DFT results

We ran r2SCAN meta-GGA on the (110) surface of La3Ni4Ga4 (I-43m) and found that its work function is 2.6 eV.

When the (130) facet of YAlSi (#63) is calculated with r2SCAN meta-GGA, the work function is 3.9 eV.

When the (112) facet of TiPtSi (#62) is calculated with r²SCAN+rVV10, the work function is 4.7 eV.

When the (110) facet of Ga2VO4 (#74) is calculated with r2SCAN meta-GGA, the work function is 4.0 eV.

We ran r2SCAN meta-GGA on the (111) facet of full-Heusler LiRhGa2 and found that its work function is 3.6 eV.

When the (10-1) facet of Sc3SbSe2 (#15) is calculated with r2SCAN meta-GGA, the work function is 3.4 eV.

When the (110) facet of WNi (#11) (no spin) is calculated with r2SCAN meta-GGA, the work function is 4.6 eV.

When the (101) surface of CaB4 (P4/mbm) is calculated with DFT-LDA, the work function is 4.3 eV.

When the (150) facet of Ta3B4 (#71) is calculated with r2SCAN meta-GGA, the work function is 4.6 eV.

When the (010) facet of Sc4TaN5 (#71) is calculated with r²SCAN+rVV10, the work function is 2.2 eV.

We ran r2SCAN meta-GGA on the (111) facet of LaNiBN (#129) (no spin) and found that its work function is 2.5 eV.

We ran r²SCAN+rVV10 on the (101) facet of LaRhBi2 (#129) and found that its work function is 4.1 eV.